Computed values

PBEsol predicts that KCsSb2STe2Se (No. 1) has a transverse acoustic velocity vT in polycrystalline form of 1.070 km/s and a Debye temperature (elastic) of 106.4 K.